Simulation summary

At the r²SCAN+rVV10 level, Tl₃Bi₂InS₆ [C2/m] shows an energy of formation of -0.6 eV/atom.
At the DFT-r2SCAN level, Mn₂HfAl [Fm3̄m] shows a nearest neighbours (Mn–Al) of 2.72 Å and a nearest neighbours (Mn–Hf) of 2.72 Å.